Simulation summary

Au<sub>2</sub>RhSc<sub>3</sub> [P4/mmm, no. 123], neutral rhodium vacancy, 24-atom simulation cell; DFT-PBEsol; density of states within about 0.4 eV of the Fermi energy 0.802 states/eV per atom
FeRuZrSc [F-43m, no. 216], substitutional tantalum impurity at the zirconium site, 1 in every 8 substituted; SOGGA (remark: doubtful); density of states within about 0.4 eV of the Fermi energy 0.826 states/eV per atom
Al<sub>3</sub>Cu<sub>4</sub> [R-3, no. 148]; mBEEF; density of states within about 0.4 eV of the Fermi energy 0.189 states/eV per atom
Bi<sub>4</sub>Sc<sub>5</sub>Te [I4/mmm, no. 139]; DFT (r2SCAN); density of states within about 0.4 eV of the Fermi energy 0.337 states/eV per atom
NbSe<sub>2</sub> [P6<sub>3</sub>/mmc, no. 194], substitutional scandium impurity at the niobium site (site 2 of 2), 1 in every 12 substituted; r²SCAN+SOC; density of states within about 0.4 eV of the Fermi energy 0.568 states/eV per atom
Co<sub>2</sub>LaB<sub>2</sub> [I4/mmm, no. 139], neutral oxygen in an interstitial position, 25-atom simulation cell; DFT (r2SCAN); density of states within about 0.4 eV of the Fermi energy 0.358 states/eV per atom
AlMo<sub>2</sub>V<sub>3</sub> [P4/mmm, no. 123]; hybrid DFT (HSE06); density of states within about 0.4 eV of the Fermi energy 0.541 states/eV per atom
MoTa<sub>2</sub>S<sub>5</sub>Se, nanosheet; r²SCAN-L; density of states within about 0.4 eV of the Fermi energy 0.593 states/eV per atom
PtSr<sub>2</sub>I [P2<sub>1</sub>/m, no. 11], neutral iodine vacancy, 32-atom simulation cell; DFT-PBEsol; density of states within about 0.4 eV of the Fermi energy 0.444 states/eV per atom
CuAg<sub>4</sub>Mg<sub>5</sub> [P4/mmm, no. 123], neutral magnesium vacancy (site 3 of 3), 40-atom simulation cell; DFT (r2SCAN); density of states within about 0.4 eV of the Fermi energy 0.281 states/eV per atom
Ba2TiRuO6 [P4/mmm], neutral O interstitial, 30-atom cell; DFT-PBEsol (remark: doubtful: the cells may be in different spin or electronic states, so their differences needn't come from the stated change); density of states within about 0.4 eV of the Fermi energy 0.310 states/eV per atom; total spin moment per cell 0.128 Bohr magnetons; max. atomic spin moment m<sub>s</sub> 0.835 Bohr magnetons
Cu<sub>3</sub>CoTi<sub>4</sub> [P4mm, no. 99]; vdW-DF-cx; density of states within about 0.4 eV of the Fermi energy 0.914 states/eV per atom